Simulation summary

[RPBE at r2SCAN's lattice] monoclinic hafnium oxide in P2₁/c, Sn(Hf)–C(O) pair, charge +2, at a 3-fold site of O, C1 symmetry, local vibrational mode: the 3rd highest of 3 (remark: its lab check passed, but had no case like this): harmonic wavenumber = 857 cm-1
[PBE0-D3(BJ)] gas-phase reaction B(OMe)3 + H2O → B(OH)(OMe)2 + MeOH (remark: not checked against measurements): enthalpy change of the reaction at 298 K = 3.9 kJ/mol, reaction entropy change at 298 K, 1 bar = 22 J/(mol K)
[PBE0-D3(BJ)/SMD//B3LYP-D4 with no outer waters] the aqueous conversion of [TiO(C2H5NO2)(H2O)4]²⁺ (distorted octahedral, singlet, ligand bound by 1 carboxyl O, protonated at amine N) to [Ti(C2H6NO2)(OH)3(H2O)2]²⁺ (octahedral, singlet, ligand bound by 1 carboxyl O, protonated at amine N and carboxyl O), balanced by liquid water; ligand, in any protonation state: glycinate (remark: not checked against measurements): standard Gibbs energy change (ΔG°, 25 °C) = -4.6 kJ/mol
[transition-state theory with Eckart tunneling on ωB97M-V//ωB97X-D3(BJ)] the gas-phase reaction Ru(chd)(CO)2 + Si(NH2)(OSiH3)3 → RuH(NHSi(OSiH3)3)(chd)(CO)2, second reactant: a molecular model of an amino group on oxide; surface modeled: silicon oxynitride; chd: 1,3-cyclohexadiene (remark: not checked against measurements; the pair has a much lower bound form, so the molecule may stay on the site instead): high-pressure-limit log₁₀(reaction efficiency per collision) at 100 °C = -15.6, high-pressure-limit log₁₀(reaction efficiency per collision) at 200 °C = -14.1, high-pressure-limit log₁₀(reaction efficiency per collision) at 300 °C = -13.1, high-pressure-limit log₁₀(reaction efficiency per collision) at 400 °C = -12.4
[r2SCAN+rVV10] bare (010) surface of NiSi (space group Pnma, b < a and b < c), surface Si atom (bonded to 6 Ni, and to Zr of the adsorbate; 1.4 Å below the adsorbate-free surface's top heavy atom) beside intact adsorbed ZrCl4, areal coverage of 0.89 per square nanometer (remark: the thin slab distorts; the surface is metastable, as it has a lower form; a bond of the surface opens): shortest Si–Ni bond = 2.33 angstrom, longest Si–Ni bond length = 2.47 angstrom, surface–adsorbate Si–Zr bond length = 2.80 angstrom
[rev-vdW-DF2//r2SCAN+rVV10] 4H-SiC(0001) with single-bilayer steps and hydrogen passivation everywhere but the reaction site, reaction CH3* + H* → CH2* + H2(g) (elimination from an adsorbed fragment; the group's H leaves with the other site's H, and its C atom bonds to that site) at an atom of a step's edge and a top atom bonded to it (C-CH3 and Si-H), 2.62 nm² surface cell (remark: not checked against measurements): activation energy = 3.41 eV, energy barrier of the reverse surface reaction, from adsorbed products = 1.23 eV
[PBE0-D3(BJ)//ωB97X-D3(BJ)] gas-phase dissociative ionization e⁻ + c-C4F7 → C4F6⁺ (SMILES FC1(F)[C]C(F)(F)C1(F)F) (rearranged) + F + 2 e⁻, parent molecule: heptafluorocyclobutyl radical (remark: not checked against measurements): thermodynamic energy threshold E_thr at 0 K = 12.04 eV
[r2SCAN+rVV10] Si(100)-(2×1):Cl with one Cl on each dimer atom, etch step (*Ge)SiCl3 → *GeCl + SiCl2(g) (SiCl2 leaving; once the site has reacted with 2 Cl2; Ge in place of two of the site's Si neighbours), 1.18 nm² surface cell (remark: not checked against measurements; includes the strain of a crowded layer): ΔEr for forming the adsorbed products, before they desorb = 1.05 eV